Crystal  Case  Theory  Remark  Result
dehydrated amorphous SiO2 with 1.4 free OH groups per nm² and strained, exposed Si atoms  reaction [C2H6N]* + MoO2Cl2 → Cl* + [C2H6N]MoO2Cl at a full inhibitor layer of (dimethylamino)trimethylsilane (bound by SiMe3(NMe2) → SiC3H9* + C2H6N*; 0.7 per nm²), 1.45 nm² periodic slab, gas held at 10 Pa  transition-state theory on HSE06-D3(BJ)//r2SCAN+rVV10  not checked against measurements; one patch of a glass that a learned potential made; the slab has a lower form; with estimated vibrations  log10(k/s⁻¹) from the adsorbed state at 400 °C -3.8
electron-impact ion-pair formation from gas-phase BFBr2 giving BBr2⁺ and F⁻  -  PBE0-D3(BJ)//ωB97X-D3(BJ)  not checked against measurements  0 K thermochemical threshold energy 10.83 eV
Ruddlesden-Popper-type Sr2TiO4  (001) film clamped to the lattice of SrRuO3, space group I4/mmm, the ideal Ruddlesden-Popper cell's axes a ≤ b  DFT-PBEsol  the same calculation in PBEsol on the r2SCAN+rVV10 structure missed its lab check  clamped-ion permittivity ε∞,a 5.11; high-frequency relative permittivity ε∞ in the b direction 5.11; ε^∞_cc 4.84
CH2CH2CCCHCHC/Ir(211) adsorption system  -  optB88-vdW//rev-vdW-DF2  the same calculation in rev-vdW-DF2 missed its lab check  formation energy with CH4(g) and H2(g) as reference states 5.96 eV